Computed values

r²SCANh run on triclinic Pt7Sn8TcS8 (space group P1, #1) finished: formation energy = -0.62 eV per atom